Calculated properties

| Crystal | Theory | Remark | Intersite standard deviation of the (+1/-1) level position (hydride centres only in the -1 state) [eV] |
|---|---|---|---|
| interstitial H in amorphous InGaZnO4 of low density (5.53 g/cm³) | r2SCAN | a learned potential made the glass; not checked against measurements; the RPA puts such levels lower in energy | 0.18 |